First-principles data

HSE06 run on α-As2Te3 in C2/m, Pt on As's site, on the 4i site with 6 Te neighbours at a mean 2.87 Å (remark: this charge state isn't settled) finished: nearest-neighbour Pt–Te distance, charge state +1 = 2.64 Å, Δr(Pt) from the lattice site, q = +1 = 0.16 Å, nearest-neighbour Pt–Te distance, charge state -1 = 2.59 Å, Δr(Pt) from the lattice site, q = -1 = 0.18 Å
HSE06 run on ZnTe in F-43m, Pt on Zn's site finished: nearest-neighbour Pt–Te distance, charge state +1 = 2.61 Å, Δr(Pt) from the lattice site, q = +1 = 0.16 Å, nearest-neighbour Pt–Te distance, charge state 0 = 2.58 Å, Δr(Pt) from the lattice site, q = 0 = 0.22 Å, nearest-neighbour Pt–Te distance, charge state -1 = 2.60 Å, Δr(Pt) from the lattice site, q = -1 = 0.10 Å